1. layered hexagonal phase of AlN containing calcium at 16.7% and tin at 16.7% of the cation sites, constrained to stay flat, zero stress, one Al32Ca8Sn8N48 special quasirandom structure (SQS): HSE06 on r²SCAN+rVV10 geometries (remark: not checked against measurements) highest occupied level relative to that of the wurtzite phase, aligned at the anions 0.37 eV, ΔCBM vs. wurtzite, anion alignment 0.30 eV
2. rocksalt-structured AlN with 4.17% of its cation sites taken by Sr and 4.17% by Zr, zero stress, one Al44Sr2Zr2N48 special quasirandom structure (SQS): HSE06 on r²SCAN+rVV10 geometries (remark: not checked against measurements) highest occupied level relative to that of the wurtzite phase, aligned at the anions 0.37 eV, ΔCBM vs. wurtzite, anion alignment -0.37 eV
3. Co-doped zinc-blende ZnO (16.7% of cations replaced), zero stress, one Zn40Co8O48 special quasirandom structure (SQS): HSE06 on r²SCAN+rVV10 geometries (remark: not checked against measurements; an electronic state is unsure) highest occupied level relative to that of the wurtzite phase, aligned at the anions -0.09 eV, ΔCBM vs. wurtzite, anion alignment -0.11 eV
4. Sc-doped rocksalt ZnO with Sc on 8.33% of cation sites and charge-compensating cation vacancies on 4.17%, zero stress, one Zn42Sc4O48 special quasirandom structure (SQS): HSE06 on r²SCAN+rVV10 geometries (remark: not checked against measurements) highest occupied level relative to that of the wurtzite phase, aligned at the anions 0.07 eV, ΔCBM vs. wurtzite, anion alignment 0.32 eV
5. Al-doped rocksalt ZnO with Al on 4.17% of cation sites and charge-compensating cation vacancies on 2.08%, zero stress, one Zn45Al2O48 special quasirandom structure (SQS): HSE06 on r²SCAN+rVV10 geometries (remark: not checked against measurements) highest occupied level relative to that of the wurtzite phase, aligned at the anions -0.30 eV, ΔCBM vs. wurtzite, anion alignment 0.27 eV
6. Ce-doped rocksalt Zn0.67Mg0.33O with Ce on 2.08% of cation sites and charge-compensating cation vacancies on 2.08%, zero stress, one Zn30Mg16CeO48 special quasirandom structure (SQS): HSE06 on r²SCAN+rVV10 geometries (remark: not checked against measurements) highest occupied level relative to that of the wurtzite phase, aligned at the anions 0.16 eV, ΔCBM vs. wurtzite, anion alignment 0.59 eV